Calculated properties

B2GP-PLYP-D3(BJ)//ωB97X-D3(BJ) predicts that the gas-phase ion-pair formation e⁻ + Ge(OEt)2 → Ge(OEt)⁺ + OEt⁻ + e⁻ (remark: not checked against measurements) has a minimum energy thermochemically required for the reaction at 0 K of 8.68 eV.